First-principles data

DFT (r2SCAN) gives Sr2LaZn2 (space group P4/mbm) an Im ε_inter at ħω = 3 eV of 5.9 and an Im ε_inter at ħω = 5 eV of 4.1.
hybrid DFT (HSE06) predicts that K4HfSe4 (space group P42/nmc) has a calculated VBM–CBM gap of 3.7 eV.
DFT (r2SCAN) gives NbRhAuZn (space group P4mm) a DOS at the Fermi level of 0.41 per eV per atom.
DFT (r2SCAN) predicts that C7H3NO6U (space group P21/c) has a r2SCAN Eg w/o SOC of 2.63 eV.
DFT (r2SCAN) gives Sr2RuGa3 (space group P63/mmc) a principal component of the electric field gradient at the strontium site of 5.05 ×10²¹ V/m², an EFG asymmetry parameter η at the Sr site of 0.00, an absolute value of eQV_zz/h at the strontium nucleus of 37.2 MHz, a highest Sr NQR frequency of 6.20 MHz, a principal component of the electric field gradient at the ruthenium site of -6.29 ×10²¹ V/m² and an EFG asymmetry parameter η at the Ru site of 0.00.
r2SCAN + SOC gives CaB2O4 (space group Cc) a spin splitting of the valence band of 0.00 meV and a spin splitting of the conduction band of 0.00 meV.
DFT (r2SCAN) gives Sr5B4TeO14 (space group P4/mnc) a 2p-projected electron count per B site in the occupied bands of 1.0, a DOS-weighted average of E − E_VBM over occupied B 2p states of -4.19 eV, a 5s-projected electron count per Te site in the occupied bands of 0.7, a DOS-weighted average of E − E_VBM over occupied Te 5s states of -10.00 eV, a 5p-projected electron count per Te site in the occupied bands of 1.3 and a DOS-weighted average of E − E_VBM over occupied Te 5p states of -6.06 eV.
r2SCAN+rVV10 gives Ca3SbP (space group Pmma) a mean Bader basin volume V_Bader of Ca of 15.7 Å3, a mean Bader basin volume V_Bader of Sb of 55.5 Å3 and a mean Bader basin volume V_Bader of P of 43.9 Å3.